Simulation summary

We ran PBEsol on r2SCAN+rVV10 geometries on a slab model of the monoclinic Hf0.5Zr0.5O2 (110) surface (P21/c, free-standing, 8 cation layers) (layered Hf/Zr ordering, 3 adsorbed HF per face, 38 Å² surface cell) (remark: not checked against measurements) and found that its surface energy per unit area (mean of both faces, relative to the crystal and free HF at 0 K) is -0.9 J m-2, its energy with respect to the bulk monoclinic (P21/c) phase and isolated HF at 0 K is -267.9 meV per cation, its bulk energy difference ΔE, parent phase minus monoclinic (P21/c) phase is 0.1 meV per cation and its integral adsorption energy per HF, starting from the uncovered film (negative for exothermic uptake) is -1.867 eV.